With HSE06, we obtain for ordered Sc$_{0.75}$Al$_{0.25}$N (space group No. 139) (biaxial ε$_{∥}$ = +0.5%, (001) plane) a lattice constant a of 4.451 Å, a lattice constant c of 8.697 Å, a density of 4.200 g/cm³, a mean distance to the nearest neighbour of 2.144 Å, a shortest distance from Sc to its first shell of neighbours of 2.174 Å and a longest distance from Sc to its first shell of neighbours of 2.271 Å.